DFT results

With r²SCANh, we obtain for Mg11RuW12O48 [C2] a net magnetic moment μ of 0.00 μ_B/atom.
Calculations on FeSbO4 [P-421m] with HSE06 hybrid DFT yield a net magnetic moment μ of 0.00 μ_B/atom.
Calculations on CsTh2As2P [P63mc] with r²SCAN+rVV10 yield a net magnetic moment μ of 0.00 μ_B/atom.
Calculations on YTi3O6 [P-1] with r2SCAN meta-GGA yield a net magnetic moment μ of 0.00 μ_B/atom.
With r2SCAN meta-GGA, we obtain for La2ScZr4S10 [Cm] a net magnetic moment μ of 0.00 μ_B/atom.
Calculations on RbAgZrTeSe2 [Cmcm] with r²SCAN+rVV10 yield a net magnetic moment μ of 0.00 μ_B/atom.
With r2SCAN meta-GGA, we obtain for LiBeSb [P63mc] a net magnetic moment μ of 0.00 μ_B/atom.
Calculations on Hf4GaBi2N2 [P63/mmc] with r2SCAN meta-GGA yield a net magnetic moment μ of 0.00 μ_B/atom.
Calculations on Cr2TiN2H [P-3m1] with GGA-PBEsol yield a net magnetic moment μ of 0.00 μ_B/atom.
Calculations on LiGaGeO4 [I-4] with r2SCAN meta-GGA yield a net magnetic moment μ of 0.00 μ_B/atom.
With r²SCAN+rVV10, we obtain for BaBe2As2 [P-3m1] a net magnetic moment μ of 0.00 μ_B/atom.
Calculations on Zn3Al2Ge3As8 [I-43m] with r²SCAN+rVV10 yield a net magnetic moment μ of 0.00 μ_B/atom.
With r2SCAN meta-GGA, we obtain for Ta3Co2Pd2 [I4/mmm] a net magnetic moment μ of 0.00 μ_B/atom.
With r2SCAN meta-GGA, we obtain for IrSiAsP [P21/c] a net magnetic moment μ of 0.00 μ_B/atom.
Calculations on Ta3VC4 [Pm-3m] with r2SCAN meta-GGA yield a net magnetic moment μ of 0.00 μ_B/atom.
Calculations on Ni3Cr2O6 [C2/m] with r²SCAN+U yield a net magnetic moment μ of 0.00 μ_B/atom.
With r2SCAN meta-GGA, we obtain for In3N [Imm2] a net magnetic moment μ of 0.00 μ_B/atom.
With r2SCAN meta-GGA, we obtain for V3Ge2C2 [R-3m] a net magnetic moment μ of 0.00 μ_B/atom.
Calculations on Cs2BeI4 [Pnma] with r²SCAN+rVV10 yield a net magnetic moment μ of 0.00 μ_B/atom.
Calculations on Ta11Se2S3 [P21/m] with r²SCAN+rVV10 yield a net magnetic moment μ of 0.00 μ_B/atom.
With r2SCAN meta-GGA, we obtain for Mn3Ge2O10 [Cm] (remark: the magnetic order is undecided) a net magnetic moment μ of 0.20 μ_B/atom.
With r2SCAN meta-GGA, we obtain for Pb4ZnBeSi4O14 [P-4] a net magnetic moment μ of 0.00 μ_B/atom.
With r2SCAN meta-GGA, we obtain for VRu2Ir [Cmcm] a net magnetic moment μ of 0.10 μ_B/atom.
Calculations on Cu2WO4 [C2/c] with r2SCAN meta-GGA yield a net magnetic moment μ of 0.00 μ_B/atom.